First-principles data

C15H14BrN2O3V (Pc) by HSE06 hybrid DFT -> calculated band gap 3.37 eV
MgTi4O8 (F-43m) by r²SCAN+U -> energy above hull 80 meV/atom, density 3.74 g/cm³
Mn1 S10 Ti5 (P$\bar{3}$m1) by r²SCAN+rVV10 -> resistivity times mean free path along worst axis 660 ×10⁻¹⁶ Ω m², spin polarisation of current -65 %
SrZn3Sn3 (R-3m), 119Sn Mössbauer spectrum by r2SCAN meta-GGA -> isomer shift against CaSnO3 or SnO2 (Sn) 2.38 mm/s, quadrupole splitting (Sn) -1.42 mm/s, field gradient Vzz (Sn) 16.2 ×10²¹ V/m², field gradient's asymmetry (Sn) 0.60